Simulation summary

* CdZn2Te3 (C222_1): LDA computed largest energy gap near the Fermi level 1.082 eV, computed HOMO-LUMO gap 1.082 eV
* Cs2K4I5Br (Amm2): PET-OMat-S (machine-learned potential) highest Γ-point phonon frequency of the simulation cell 106.2 1/cm, CsK2Br3–CsK2I3 mixing energy (I4/mmm endmembers as reference) 7.954 meV/atom
* Mg2Cd3STe4 (R3m), (11-20) surface plane, 4.5 Å film: r2SCAN specific surface energy 0.25 J/m^2
* Sc2C (P-3m1), Ir substituting for Sc, 1 in 18: PET-OMat-S (machine-learned potential) substitution energy 0.41 eV
* BaSrGa6In2 (P4mm): r2SCAN a-axis length 4.628 Å, lattice parameter c 11.15 Å, mass density 6.071 g/cm3, mean NN distance 2.843 Å, avg. distance from In to its 5 NNs 2.770 Å
* SnO2 (P-3m1), sheet, 3 layers: rev-vdW-DF2 (remark: doubtful) directional harmonic mean hole mass ⟨1/m_h*⟩⁻¹ 5.251 m0
* Pd5Ni2 (I4/mmm), (1 0 0) surface plane, 5.4 Å film: r2SCAN (remark: doubtful: the cells may differ in a second way, such as a distortion that only some of them made, so their differences needn't come from the stated change) magnetic moment per atom 0.52 μB/atom
* La4PdPt3Si4 (C2): r2SCAN avg. distance from Pd to its 3 NNs 2.484 Å, avg. distance from Pt to its 3 NNs 2.442 Å